We ran DFT (PBEsol) on AgCuPdSn (Pmn2₁) and found that its E_form is -0.20 eV per atom.

When Ge₅Si₃ (P3m1) is calculated with DFT-LDA (remark: doubtful: it includes the strain energy of another functional's geometry), the E_form is 0.04 eV per atom.

When BaGa₅ (P6/mmm) is calculated with DFT (PBEsol), the E_form is -0.32 eV per atom.

When SnSi4Ge2C3 (Imm2) is calculated with DFT-LDA (remark: doubtful: it includes the strain energy of another functional's geometry), the E_form is 0.34 eV per atom.